Simulation summary

Q: What does r²SCAN+rVV10 give for the reaction O-ZrCl3* + H2O + H2O → O-ZrCl2(OH)* + HCl + H2O (co-reactant's ligand exchange; following O-H* + ZrCl4 → O-ZrCl3* + HCl; the grafted Zr is bonded to one O and one OH of the surface) on low-cristobalite SiO2(101) with 4.9 single silanol groups per square nanometre (1.63 nm² simulation cell)?
A: The transition-state interatomic distance of the H–O bond made in the reaction is 0.98 Å, the transition-state interatomic distance of the H–Cl bond made in the reaction is 1.45 Å, the transition-state interatomic distance of the Zr–O bond made in the reaction is 1.96 Å, the transition-state interatomic distance of the O–H bond broken in the reaction, smaller of two values is 1.33 Å, the TS bond length of the longer of the two O–H bonds that are cleaved is 1.91 Å and the transition-state interatomic distance of the Zr–Cl bond broken in the reaction is 3.45 Å.

Task: estimate the r²SCAN+rVV10 result for the reaction BuNH2 → C4H10N* + H* (by N-H scission; BuNH2 = butylamine) on non-crystalline Al2O3 with 7.2 surface OH groups per square nanometer (1.11 nm² periodic slab model) (remark: one patch of a glass that a learned potential made; the slab has a lower form).
Answer: dTS(H–O) of the bond formed in the reaction 1.05 Å, dTS(N–Al) of the bond formed in the reaction 1.86 Å, N–H separation at the saddle point for the bond that breaks 1.72 Å and minimum possible magnitude of the transition state's imaginary frequency 72 1/cm

Q: What does r²SCAN+rVV10 give for the reaction O-H* + Si(OEt)4 → O-Si(OEt)3* + EtOH (first ligand exchange) on hydroxylated m-HfO2(-111) (2.3 terminal OH nm⁻², 2.3 bridging OH nm⁻²) (1.31 nm² simulation cell)?
A: The transition-state interatomic distance of the H–O bond made in the reaction is 1.15 Å, the transition-state interatomic distance of the Si–O bond made in the reaction is 1.78 Å, the transition-state interatomic distance of the O–H bond broken in the reaction is 1.29 Å, the transition-state interatomic distance of the Si–O bond broken in the reaction is 2.02 Å and the lower bound on the imaginary mode frequency at the first-order saddle point is 352 1/cm.